Computed values

α-cristobalite SiO$_{2}$(101) with OSiMe3 and OH coverages of 2.4 and 2.4 nm⁻², O atom (in C5H8O2; bonded to C, and to Si of the surface; accepting an H bond from O) of reacted acetylacetone (enol) (turned into C6H11O2 (with CH3 from the slab, on Si)), surface coverage 0.61 nm⁻²; HSE06 ΔSCF on r²SCAN+rVV10 geometries (remark: not checked against measurements; one of several forms of this termination; other products may be lower); O 1s binding energy minus that of O bonded to C in gaseous acetylacetone -0.61 eV
amorphous InGaZnO4 (cooled at 3 K/ps), O atom (bonded to 1 In, 2 Ga and 1 Zn at 1.90 to 2.36 Å), defect-free, quenched sample 5; HSE06 on r²SCAN geometries (remark: such values missed their lab check; a learned potential made the glass); C_Q (e²qQ/h) of ¹⁷O 4.93 MHz
freestanding (01$\bar{1}$2)-oriented α-Al$_{2}$O$_{3}$ (corundum structure, R$\bar{3}$c) film 8 cation layers thick, Miller indices referred to a 4.8 × 4.8 × 13.0 Å cell, 1 HCl adsorbed per 24 Å² surface cell on each side; r²SCAN+rVV10 (remark: not checked against measurements; sensitive to the arrangement of H; the k-mesh can miss a band edge); IP (average of both sides) 8.44 eV; EA (average of both surfaces) 2.84 eV; calculated E$_{g}$ (counting any surface states) 5.60 eV
interstitial F in amorphous In-Zn oxide (In:Zn = 2:1), at a site where it rests at charge -1 as a fluoride ion, with F bonded to Zn at 2.04 Å, In at 2.21 Å, In at 2.54 Å, Fermi level at the conduction band minimum, against ½F2; r2SCAN (remark: a learned potential made the glass; not checked against measurements; one site in one model); energy required to form the defect in charge state -1 -2.52 eV
Al$_{0.67}$Sc$_{0.33}$N in the wurtzite structure with 2.08% C and 2.08% O anion substitution, zero external stress, random alloy modelled by one Al$_{32}$Sc$_{16}$CN$_{46}$O SQS; r²SCAN+rVV10; mean Born effective charge of aluminum at right angles to the c axis 2.63 e; average Born effective charge of Al along the c axis 2.74 e; mean Born effective charge of scandium at right angles to the c axis 3.00 e; average Born effective charge of Sc along the c axis 3.32 e; mean Born effective charge of nitrogen at right angles to the c axis -2.77 e; average Born effective charge of N along the c axis -2.93 e
gas-phase reaction Y(iPr)3 → Y(iPr)2 + iPr; a collision-limit estimate on r²SCAN-D4//PBE0-D3(BJ) (remark: not checked against measurements); common logarithm of an upper bound on the high-pressure-limit rate constant in s⁻¹ at 200 °C -5.4; common logarithm of an upper bound on the high-pressure-limit rate constant in s⁻¹ at 300 °C -1.1; common logarithm of an upper bound on the high-pressure-limit rate constant in s⁻¹ at 400 °C 2.0
hydrogen-covered silicon (110) surface, reaction SiCl4(g) + H* → SiCl3* + HCl(g) (exchange with a surface group; the two bonds swap partners) at a surface Si atom, surface supercell of 1.25 nm²; HSE06-D3(BJ)//r²SCAN+rVV10 (remark: not checked against measurements); adsorption energy prior to reaction, negative for binding -0.41 eV; reaction energy ΔE, separated reactants → separated products 0.47 eV; pre-desorption reaction energy, from separated reactants to adsorbed products 0.24 eV; desorption energy of the gaseous product 0.23 eV
gas-phase dissociative ionization e⁻ + CH3CF=CH2 → CH2=CF⁺ + CH3 + 2 e⁻, parent molecule: 2-fluoropropene; B2GP-PLYP-D3(BJ)//ωB97X-D3(BJ) (remark: this method's mean absolute error is over its lab check's limit); thermodynamic threshold energy at 0 K 13.25 eV
tetragonal H$_{4}$HfV$_{2}$ (space group I4$_{1}$/a), at the r2SCAN equilibrium geometry; r²SCAN + spin-orbit coupling; mean Fermi velocity v$_{F}$ 2.77 ×10⁵ m/s
amorphous phase of In-Ga-Zn-O with 4:1:1 cation stoichiometry, Ga atom (neighbours O at 1.88, 1.90, 1.92 and 1.96 Å; H at 1.79 Å; nearest metal In at 3.11 Å; 1.79 Å from the defect) at an O vacancy holding one H (charge +1; as H on metal; the missing O was bonded to 2 In, 1 Ga and 1 Zn; nearest metals Ga at 2.0 Å, Zn at 2.2 Å, In at 2.4 Å, In at 2.6 Å and In at 2.8 Å); r2SCAN (remark: not checked against measurements; a learned potential made the glass; without the cell's charged background, about 0.2 eV higher per unit of positive charge; with the core hole its sign may differ); Ga 1s binding energy shift in the initial-state approximation, relative to the Ga mean in the pristine film 0.14 eV; Ga 1s binding energy shift without final-state effects, relative to the same atom in the absence of the defect 0.26 eV
In-Zn-O in the amorphous phase (In:Zn at. ratio 1:1), O atom (neighbours Zn at 1.85 Å (which has 3 O), In at 2.09 Å (5 O), Zn at 2.10 Å (4 O), Zn at 2.22 Å (4 O); 2.76 Å from the defect) at an O vacancy (charge 0; the missing O was bonded to 2 In and 3 Zn; nearest metals Zn at 1.7 Å, In at 2.0 Å, Zn at 2.2 Å, Zn at 2.6 Å and In at 2.6 Å), broadening = 1 eV, energy calibrated to expt. ZnO peak; r²SCAN with a full core hole (remark: not checked against measurements; a learned potential made the glass); X-ray absorption cross-section σ at O K-edge peak 1 of 3 0.99 Mb; maximum cross-section σ$_{max}$ of O K-edge absorption peak 2 of 3 0.75 Mb; photoabsorption cross-section σ at the 3rd of 3 O K-edge peaks 0.43 Mb
unimolecular decomposition of OsO$_{2}$Cl$_{2}$(g) to OsO$_{2}$Cl(g) and Cl(g); PBE0-D3(BJ)//ωB97X-D3(BJ) (remark: not checked against measurements); bond cleavage energy at 0 K 2.55 eV
[Al(H$_{2}$O)$_{6}$]³⁺(aq) + NH$_{2}$OH(aq) ⇌ [Al(NH$_{2}$OH)(H$_{2}$O)$_{5}$]³⁺(aq) + H$_{2}$O, ligand, in any protonation state: hydroxylamine; PBE0-D3(BJ)/SMD//B3LYP-D4 with no outer waters (remark: the same calculation in ωB97M-V/SMD missed its lab check; the method's mean absolute error on like measurements is 8.8 log units); common logarithm of the equilibrium binding constant at 25 °C 5.8
gas-phase reaction W(NMe2)6 + H2O → W(NMe2)5(OH) + HNMe2; transition-state theory on ωB97M(2)//PBE0-D3(BJ) (remark: not checked against measurements; the barrier from the reactants' complex may be much higher); log10 of the pseudo-first-order rate coefficient (s⁻¹) at 200 °C under 100 Pa of the co-reactant -19.7; log10 of the pseudo-first-order rate coefficient (s⁻¹) at 300 °C under 100 Pa of the co-reactant -15.9; log10 of the pseudo-first-order rate coefficient (s⁻¹) at 400 °C under 100 Pa of the co-reactant -13.2
gas-phase dissociative ionization e⁻ + Sn(CH2tBu)Cl3 → Sn(CH2tBu)Cl2⁺ + Cl + 2 e⁻; ωB97M-V//ωB97X-D3(BJ) (remark: not checked against measurements); thermodynamic threshold energy at 0 K 11.12 eV
substrate-free film comprising 5 (111) cation planes of the cubic HfO$_{2}$ crystal (P$\bar{4}$3m), each surface carrying 1 added HF per 44 Å²; r²SCAN+rVV10 (remark: not checked against measurements; the film left that phase as it relaxed, and what it became depends on the search); surface excess stress per side of the slab, parallel to the 7.16 Å cell axis (negative if compressive) 3.54 N/m; excess stress per surface transverse to the 7.16 Å cell edge (positive values tensile) 1.19 N/m; excess shear stress per face along the 7.16 Å cell edge (absolute value) 0.61 N/m